DFT results

## ilmenite-type zinc metasilicate(11-20) surface, 9.5 Å thick film
PET-MAD-S 1.6 (machine-learned potential) results
surface energy: 1.35 J/m2

## KLaGeS4 (P21), neutral Ge-on-S antisite (site 3 of 4), 28-atom cell
r2SCANh results
theoretical widest gap near the Fermi level: 1.003 eV
theoretical gap between filled and empty levels: 0.954 eV
measured: undoped KLaGeS4 (monoclinic, P21): band gap 3.4 eV

## Ti2FePd9 (P4/mmm), hafnium incorporated on the titanium sublattice (Hf_Ti), 1-in-8 replacement
r2SCAN results
density of states within about 0.4 eV of the Fermi level: 0.457 states/eV per atom
spin polarisation near the Fermi level: -17.87 %
net spin moment of the cell: 18.02 μB
largest spin moment on one atom: 3.675 μB

## NiAs-type aluminum arsenide, hafnium incorporated on the aluminum sublattice (Hf_Al), 1-in-18 replacement
r2SCAN+SOC results
remark: doubtful
density of states within about 0.4 eV of the Fermi level: 0.112 states/eV per atom

## Cu4Zn2Si2TeSe7 (P1)
LDA results
theoretical band gap: 0.30 eV

## Mg4Pt2Ga3, (100) film, about 14 Å thick (on the ordered crystal's own axes), with Al for the outermost Mg
rVV10 results
theoretical band gap: 0.00 eV

## TiAl8(110) surface (I4/mmm), 12.2 Å thick film
PBEsol+DMFT results
largest lasting moment of a d shell in the paramagnet: 0.195 μB
largest instantaneous moment of a d shell: 1.674 μB
mass enhancement of the quasiparticles: 1.073

## Hf2Al (I4/mcm), (100) surface, 10.1 Å film
BLYP results
theoretical band gap: 0.00 eV

## Ag2In(001) surface (I41/amd), 12.6 Å thick film
vdW-DF2 results
work function: 4.51 eV

## ScIr3B2 (P6/mmm), magnesium incorporated on the scandium sublattice (Mg_Sc), dopant: Mg, 25%
PBEsol results
remark: doubtful: the cells may differ in a second way, such as a distortion that only some of them made, so their differences needn't come from the stated change
density of states within about 0.4 eV of the Fermi level: 0.329 states/eV per atom

## B2 IrAl (Pm-3m), palladium incorporated on the aluminum sublattice (Pd_Al), 1-in-16 replacement
SG4 results
substitution energy: 2.24 eV

## Sc3InC (R-3m), germanium incorporated on the indium sublattice (Ge_In), 1-in-7 replacement
r2SCAN results
lattice constant a: 6.402 Å
lattice constant c: 7.842 Å
mean distance from the doped site to its 12 nearest neighbours: 3.182 Å
change in volume per atom: -1.027 %